Computed values

| Compound | Space group | System | Theory | Remark | Energy of substitution [eV] |
|---|---|---|---|---|---|
| LaSc3Zn4 | P4/mmm | Mg_Sc defect (site 2 of 3), 1 of 12 replaced | DFT-HSE06 | doubtful: it includes the strain energy of another functional's geometry | 0.21 |
| HfSnS3Se | P-1 | N_S defect (site 1 of 3), 1 of 12 replaced | r²SCAN+D3(BJ) | doubtful | 3.02 |
| Ni2Ge | P63/mmc | As substituting for Ge, 1 in 12 | DFT-HSE06 | doubtful: it includes the strain energy of another functional's geometry | 0.16 |
| Zr6NO | R-3 | S_N defect, 1 of 4 replaced | DFT (LDA) | doubtful: it includes the strain energy of another functional's geometry | 1.31 |
| anti-NiAs-type NbN | - | As_Nb defect, 1 of 24 replaced | rev-vdW-DF2 | doubtful: it includes the strain energy of another functional's geometry | 5.15 |
| BaCaNi4Ge2 | P-6m2 | Mn substituting for Ni (6-fold site), 1 in 16 | r²SCAN+rVV10 | doubtful: it includes the strain energy of another functional's geometry | 0.30 |
| CaFeIrP2 | I-4m2 | S_P defect, 1 of 10 replaced | PET-OMat-S (machine-learned potential) | - | 0.78 |
| PtNiCu2Al6 | P3m1 | Ga_Al defect (site 6 of 6), 1 of 24 replaced | r²SCAN+rVV10+SOC | doubtful: it includes the strain energy of another functional's geometry | 0.36 |
| ζ-Cu10Sn3 | P63/m | Bi_Sn defect, 1 of 6 replaced | DFT-HSE06 | doubtful: it includes the strain energy of another functional's geometry | 0.84 |
| B2 PdCu | Pm-3m | Ir_Pd defect, 1 of 16 replaced | BEEF-vdW | doubtful: it includes the strain energy of another functional's geometry | 1.21 |
| NiAs-type PtSn | P63/mmc | Cu_Sn defect, 1 of 16 replaced | DFT-HSE06 | - | 1.51 |
| MgCu2SnTe4 | I-42m | Pb substituting for Sn, 1 in 4 | r²SCAN+rVV10 | - | 0.40 |
| Th5Pb4 | P63/mcm | Sn substituting for Pb (8-fold site), 1 in 16 | SCAN+rVV10 | doubtful: it includes the strain energy of another functional's geometry | -0.30 |
| Nb3GaC2 | P63/mmc | Sc substituting for Nb (3-fold site), 1 in 24 | DFT-r2SCAN | - | -0.45 |
| CrCo5As | P4/mmm | Rh_Co defect (12-fold site), 1 of 20 replaced | DFT-PBEsol | - | 0.05 |
| SrNbNO2 | P4mm | La substituting for Sr, 1 in 8 | r²SCAN+SOC | - | -0.71 |